Computed values

According to r2SCAN meta-GGA, IrTi4Zr (C2/m) (biaxially strained by +0.75% in the (001) plane) has a DOS near E_F (about ±0.2 eV) of 0.971 states/eV per atom, an E_strained − E_unstrained of 1.079 meV per atom and a mean in-plane stress (negative in compression) of 1.786 GPa.

At the optB88-vdW level, Au4CoRu4 (I4/mmm) shows a DOS near E_F (about ±0.2 eV) of 1.254 states/eV per atom, a spin polarization near the Fermi level of -27.07 % and a largest on-site spin moment of 1.829 Bohr magnetons.

According to r2SCAN meta-GGA, LuSSeTe2Y3 (Pm) has a DOS near E_F (about ±0.2 eV) of 0.321 states/eV per atom.

At the LDA+U level, LaRu2Si2 (I4/mmm) (lattice parameters set to URu2Si2 values) shows a DOS near E_F (about ±0.2 eV) of 0.446 states/eV per atom.

According to optB88-vdW, Ag2Cd2GaIn (Pm) has a DOS near E_F (about ±0.2 eV) of 0.304 states/eV per atom.

According to HSE06 hybrid DFT, Au5Mo (P-62m) (biaxially strained by +2% in the (0001) plane) (remark: doubtful: the cells may be in different spin or electronic states, so their differences needn't come from the stated change) has a DOS near E_F (about ±0.2 eV) of 0.387 states/eV per atom, a spin polarization near the Fermi level of -4.58 %, a largest on-site spin moment of 2.835 Bohr magnetons, an E_strained − E_unstrained of -5.274 meV per atom and a mean in-plane stress (negative in compression) of 0.056 GPa.

According to v2-sregTM, Co7Ti (P-6m2) (+1.5% biaxial strain in (0001), no Poisson relaxation) (remark: doubtful) has a DOS near E_F (about ±0.2 eV) of 1.040 states/eV per atom, a spin polarization near the Fermi level of -64.04 % and a largest on-site spin moment of 1.664 Bohr magnetons.

At the DFT (PBEsol) level, FeCoPd6 (P4/mmm) (-0.75% biaxial strain in the (001) plane) shows a DOS near E_F (about ±0.2 eV) of 1.318 states/eV per atom, a spin polarization near the Fermi level of -61.86 %, a largest on-site spin moment of 3.190 Bohr magnetons, an E_MAE (easy axis > 0) of -0.028 meV per atom, a magneto-crystalline anisotropy energy (MAE) per volume (positive values favour an easy axis) of -0.322 MJ/m³ and an orbital magnetic moment of the most magnetic element of 0.071 Bohr magnetons.

At the r2SCAN meta-GGA level, Al2PdPt3Y2 (P3m1) (-1% [0001] uniaxial strain) shows a DOS near E_F (about ±0.2 eV) of 0.512 states/eV per atom, an E_strained − E_unstrained of 0.752 meV per atom and an axial stress under uniaxial loading (tensile positive) of -1.236 GPa.

At the r2SCAN meta-GGA level, NiO2 (I41/amd) shows a DOS near E_F (about ±0.2 eV) of 0.518 states/eV per atom.

According to r2SCAN meta-GGA, SSc3 (Cmcm) (+1.5% [010] uniaxial strain) has a DOS near E_F (about ±0.2 eV) of 0.851 states/eV per atom, an E_strained − E_unstrained of 1.019 meV per atom and an axial stress under uniaxial loading (tensile positive) of 1.449 GPa.

At the HSE06 hybrid DFT level, Li5NiTi2 (I4/mmm) (lattice parameters set to Ti2NiZn5 values) shows a DOS near E_F (about ±0.2 eV) of 0.720 states/eV per atom.

According to DFT-LDA, ZrPt2SSe5 (P3m1) has a DOS near E_F (about ±0.2 eV) of 0.165 states/eV per atom.

At the mBEEF level, Co7Ni2Rh (P3m1) shows a DOS near E_F (about ±0.2 eV) of 0.752 states/eV per atom, a spin polarization near the Fermi level of -56.21 % and a largest on-site spin moment of 1.969 Bohr magnetons.

According to SOGGA, La2Pd3Sb4Zn (P-4m2) has a DOS near E_F (about ±0.2 eV) of 0.356 states/eV per atom.

According to HSE06 hybrid DFT, HfMnPd6 (P4/mmm) has a DOS near E_F (about ±0.2 eV) of 0.395 states/eV per atom, a spin polarization near the Fermi level of -8.34 % and a largest on-site spin moment of 4.475 Bohr magnetons.

At the r2SCAN meta-GGA level, WRu3CoSi5 (P4mm) shows a DOS near E_F (about ±0.2 eV) of 0.455 states/eV per atom.

According to DFT (PBEsol), AsBiTi2 (R-3m) (lattice parameters set to Zr2BiAs values) has a DOS near E_F (about ±0.2 eV) of 0.801 states/eV per atom, a Fermi-surface average of v_F of 2.278 10⁵ m/s, a modulus of rigidity (Hill average) of 26.46 GPa, a modulus of elasticity (Hill average) of 66.95 GPa, an elastic modulus C11 of 82.75 GPa and an elastic modulus C12 of 38.99 GPa.

At the r2SCAN meta-GGA level, InLaNi (P-62m) shows a DOS near E_F (about ±0.2 eV) of 0.765 states/eV per atom.

At the HSE06 hybrid DFT level, CoGe2V (P4/nmm) (biaxially strained by +0.5% in the (001) plane) shows a DOS near E_F (about ±0.2 eV) of 0.401 states/eV per atom, an E_strained − E_unstrained of 0.683 meV per atom and a mean in-plane stress (negative in compression) of 1.572 GPa.

At the DFT-LDA level, Zn3GeS2Se2 (Cmmm) shows a DOS near E_F (about ±0.2 eV) of 0.129 states/eV per atom.

According to DFT-LDA, Ga5As2Bi3 (I-4m2) has a DOS near E_F (about ±0.2 eV) of 0.085 states/eV per atom.

According to N12, Cl6GaTa2 (C2/m) has a DOS near E_F (about ±0.2 eV) of 0.144 states/eV per atom.

According to r2SCAN meta-GGA, AuCu4Rh (Pmmm) has a DOS near E_F (about ±0.2 eV) of 0.691 states/eV per atom.